Relaxed structures from a DFT study of a free-standing (110) film of 4 cation layers cut from rutile (P42/mnm) TiO2; 2×1 cell, with 1 × (3 O replaced by 2 N) on each face per 38 Å² cell

They can include metastable forms, forms that only their symmetry keeps from distorting, and reference structures, such as a clean host or a free molecule. Many lattices were held, and may come from another functional. Learned potentials proposed many of the starting structures, and made any amorphous part.

A film (4 N, 26 O and 16 Ti atoms), relaxed in r2SCAN+rVV10:
46
Lattice="5.9013 0 0 0 6.4826 0 0 0 26.2" pbc="T T F"
O 2.945 3.237 6.977
O 1.422 1.245 7.964
O 4.469 1.244 7.963
O 1.422 5.23 7.964
O 4.469 5.23 7.964
Ti 1.628 3.237 8.232
Ti 4.263 3.237 8.232
Ti 2.945 6.479 8.339
Ti 5.896 6.478 8.365
O 5.896 3.238 9.37
N 2.946 3.237 9.475
N 2.946 6.478 10.141
O 5.896 6.48 10.156
Ti 5.896 3.236 11.282
Ti 1.53 0 11.501
Ti 4.361 0.001 11.5
O 1.451 1.976 11.466
O 4.44 1.976 11.467
O 1.45 4.503 11.467
O 4.441 4.503 11.467
Ti 2.946 3.246 11.565
O 2.946 6.481 12.737
O 5.896 6.48 12.739
O 2.946 3.239 13.461
O 5.897 3.239 13.463
Ti 5.899 0.001 14.635
O 1.49 1.261 14.734
O 4.401 1.262 14.734
Ti 1.411 3.241 14.701
Ti 4.481 3.241 14.699
O 1.491 5.217 14.734
O 4.402 5.218 14.734
Ti 2.948 6.48 14.918
O 2.946 3.239 16.045
N 5.896 3.239 16.06
N 5.897 6.48 16.725
O 2.946 6.48 16.83
Ti 2.946 3.238 17.836
Ti 5.897 3.239 17.861
Ti 1.313 6.48 17.968
Ti 4.579 6.48 17.968
O 1.519 1.99 18.236
O 4.373 1.99 18.237
O 1.519 4.487 18.237
O 4.373 4.487 18.237
O 5.897 6.48 19.223

A film (4 N, 26 O and 16 Ti atoms), relaxed in r2SCAN+rVV10:
46
Lattice="5.9013 0 0 0 6.4826 0 0 0 26.2" pbc="T T F"
O 5.893 3.237 7.003
O 1.524 1.246 7.969
O 4.368 1.245 7.974
O 1.525 5.228 7.97
O 4.368 5.228 7.975
Ti 1.328 3.237 8.248
Ti 4.563 3.237 8.253
Ti 2.946 6.478 8.366
Ti 5.897 6.478 8.354
O 2.944 3.236 9.389
N 5.898 3.237 9.489
N 5.897 6.479 10.145
O 2.946 6.48 10.171
Ti 2.947 3.237 11.407
O 1.476 1.972 11.476
O 4.412 1.971 11.474
Ti 5.9 3.239 11.474
O 1.476 4.504 11.475
O 4.411 4.505 11.473
Ti 1.42 6.48 11.484
Ti 4.423 6.479 11.532
O 5.892 6.479 12.739
O 2.949 6.479 12.759
O 2.949 3.239 13.441
O 5.892 3.239 13.461
O 1.476 1.263 14.724
O 4.412 1.264 14.727
Ti 1.421 3.239 14.715
Ti 4.423 3.238 14.669
O 1.477 5.214 14.725
O 4.413 5.213 14.727
Ti 5.9 6.481 14.725
Ti 2.947 6.479 14.793
O 2.946 3.238 16.029
N 5.897 3.238 16.055
N 5.898 6.479 16.711
O 2.945 6.479 16.811
Ti 2.947 3.238 17.834
Ti 5.898 3.238 17.846
Ti 4.564 6.479 17.947
Ti 1.329 6.479 17.951
O 1.525 1.987 18.23
O 4.369 1.988 18.226
O 1.525 4.488 18.23
O 4.369 4.488 18.226
O 5.895 6.479 19.197

A film (4 N, 26 O and 16 Ti atoms), relaxed in r2SCAN+rVV10:
46
Lattice="5.9013 0 0 0 6.4826 0 0 0 26.3" pbc="T T F"
O 2.954 3.236 7.024
O 1.466 1.239 8.014
O 4.441 1.239 8.013
O 1.466 5.233 8.012
O 4.441 5.232 8.013
Ti 1.64 3.235 8.281
Ti 4.267 3.236 8.282
Ti 0.003 6.477 8.415
Ti 2.953 6.476 8.386
O 0.003 3.235 9.416
N 2.953 3.235 9.523
N 0.003 6.476 10.223
O 2.954 6.476 10.167
Ti 0.004 3.234 11.332
O 1.472 1.973 11.518
O 4.437 1.973 11.518
O 1.471 4.496 11.518
O 4.436 4.496 11.518
Ti 2.954 3.234 11.62
Ti 1.411 6.476 11.554
Ti 4.496 6.476 11.554
O 0.003 6.475 12.802
O 2.954 6.475 12.777
O 0.003 3.234 13.499
O 2.954 3.234 13.523
Ti 1.412 3.234 14.746
Ti 4.497 3.234 14.746
Ti 2.955 6.475 14.681
O 1.471 1.253 14.782
O 4.436 1.254 14.783
O 1.472 5.213 14.782
O 4.437 5.213 14.782
Ti 0.004 6.475 14.968
N 0.003 3.233 16.077
O 2.954 3.233 16.133
N 2.954 6.474 16.777
O 0.003 6.474 16.884
Ti 0.003 3.233 17.885
Ti 2.954 3.232 17.914
Ti 1.64 6.474 18.019
Ti 4.268 6.474 18.018
O 1.467 1.988 18.288
O 4.441 1.988 18.286
O 1.466 4.478 18.287
O 4.441 4.477 18.288
O 2.954 6.474 19.276

A film (4 N, 26 O and 16 Ti atoms), relaxed in r2SCAN+rVV10:
46
Lattice="5.9013 0 0 0 6.4826 0 0 0 26.2" pbc="T T F"
O 0.01 3.242 6.999
O 1.489 1.243 7.971
O 4.43 1.243 7.971
O 1.489 5.241 7.972
O 4.43 5.242 7.97
Ti 0.009 0.001 8.333
Ti 1.34 3.242 8.252
Ti 4.581 3.242 8.251
Ti 2.959 0.001 8.383
O 2.96 3.242 9.367
N 0.009 3.242 9.489
O 0.01 0.001 10.134
N 2.96 0.001 10.184
Ti 2.961 3.241 11.439
Ti 1.524 0 11.503
Ti 4.399 0 11.503
O 1.484 1.976 11.474
O 4.437 1.975 11.473
Ti 0.01 3.243 11.47
O 1.484 4.509 11.473
O 4.437 4.508 11.473
O 2.961 0.001 12.741
O 0.009 0.001 12.77
O 2.96 3.242 13.43
O 0.01 3.242 13.459
O 1.487 1.267 14.726
O 4.434 1.267 14.726
Ti 1.449 3.242 14.696
Ti 4.475 3.241 14.698
O 1.487 5.217 14.727
O 4.436 5.217 14.727
Ti 2.961 6.478 14.73
Ti 0.01 0.005 14.761
N 0.01 3.242 16.015
O 2.961 3.242 16.066
N 2.961 0.002 16.711
O 0.011 0.003 16.833
Ti 0.01 3.243 17.817
Ti 1.631 0.002 17.949
Ti 4.292 0.002 17.948
Ti 2.96 3.243 17.867
O 1.481 2.002 18.23
O 4.441 2.001 18.228
O 1.48 4.486 18.228
O 4.441 4.485 18.228
O 2.962 0.002 19.201
